[r2SCAN meta-GGA] RuPt (space group R-3m): C11 = 554 GPa, C12 = 206 GPa, C13 = 164 GPa, C33 = 462 GPa, C44 = 83.3 GPa, C14 = 18.0 GPa
[r2SCAN meta-GGA] Ta2CN (space group P4/mmm): real relative permittivity (n² − k²) at 633 nm = -24, imaginary permittivity ε″ at 633 nm = 8.9
[r2SCAN meta-GGA] NaAgInF6 (space group P42nm): mean Bader charge on sodium atoms = 0.91 e, mean Bader charge on silver atoms = 1.32 e, mean Bader charge on indium atoms = 2.20 e, mean Bader charge on fluorine atoms = -0.74 e
[r2SCAN meta-GGA] RbNaRe2O8 (space group C2/m): electron effective mass for density of states calculations = 12 m₀, electron effective density of states (Nc) at 300 K = 9.8e+20 cm⁻³, energy of the next conduction band above the lowest one = 0.00 eV, hole effective mass mh* = 5.0 m₀, valence band DOS mass = 12 m₀, valence-band effective DOS at 300 K = 1.1e+21 cm⁻³
[r²SCAN+rVV10] KNaPaI6 (space group P-31c): mean Bader charge on potassium atoms = 0.84 e, mean Bader charge on sodium atoms = 0.87 e, mean Bader charge on protactinium atoms = 2.13 e, mean Bader charge on iodine atoms = -0.64 e
[r²SCAN+U] NiU2O6 (space group P321): E above hull = 0.0 meV/atom, calculated density = 8.78 g/cm3
[r2SCAN meta-GGA] Ta5VMo6 (space group Immm): per-atom electron population of the occupied Ta(5d) states = 3.9, DOS-weighted average of E − EF over occupied Ta 5d states = -2.10 eV, per-atom electron population of the occupied V(3d) states = 3.8, DOS-weighted average of E − EF over occupied V 3d states = -1.39 eV, per-atom electron population of the occupied Mo(4d) states = 5.3, DOS-weighted average of E − EF over occupied Mo 4d states = -2.00 eV
[r2SCAN meta-GGA] Hf6ZnGa (space group P4/mmm): maximum ρλ over the transport axes = 14.4 ×10⁻¹⁶ Ω m²